- ScSb$_{3}$Se$_{4}$Te$_{2}$ [No. 8], neutral Sc interstitial ($\mathrm{Sc_{i}}$), 30 atoms per supercell: PBE+D3(BJ) calculated E$_{LUMO}$ − E$_{HOMO}$ 0.000 eV
- chalcopyrite CuGaSe2 [I-42d], (110) surface, 8.0 Å film: HSE ionization potential (IP) 5.87 eV
- GeSb$_{2}$Te$_{4}$ [No. 160], freestanding sheet, thickness of 2 layers: DFT-LDA (remark: doubtful) WF 5.46 eV
- CaH$_{4}$CdO$_{4}$ [No. 10], freestanding sheet, 1L: PBE+D3(BJ) ΔE$_{f}$ -1.45 eV per atom
- LiNbO3-type MnSnO$_{3}$: PET-OMat-S (machine-learned potential) (remark: not the ground state) Hill shear modulus 70.02 GPa, Young's modulus (Voigt–Reuss–Hill average) 182.0 GPa, elastic stiffness constant C$_{11}$ 265.8 GPa, elastic stiffness constant C$_{12}$ 122.2 GPa, elastic stiffness constant C$_{13}$ 101.5 GPa, elastic stiffness constant C$_{33}$ 200.9 GPa
- Cu$_{6}$PtNi [No. 187]: EAM (force field) elastic stiffness constant C$_{44}$ 42.47 GPa, highest phonon frequency at q = 0 for the cell used in the calculation 281.5 1/cm, Poisson's ratio (Hill) 0.324, polycrystalline longitudinal elastic wave velocity v$_{l}$ 4.402 km s⁻¹, v$_{t}$ (polycrystal) 2.244 km s⁻¹, elastic Debye temperature θ$_{D}$ 330.2 K
- Cd$_{2}$ZnSeTe$_{2}$ [No. 156], S on the Se site ($\mathrm{S_{Se}}$), 1 in every 4 substituted: B3LYP calculated widest gap in the density of states around E$_{F}$ 1.558 eV, calculated E$_{LUMO}$ − E$_{HOMO}$ 1.558 eV
- ordered Hf$_{0.5}$Ti$_{0.5}$C [No. 59]: GGA-PBEsol (remark: doubtful: it includes the strain energy of another functional's geometry) ΔE$_{f}$ -0.96 eV per atom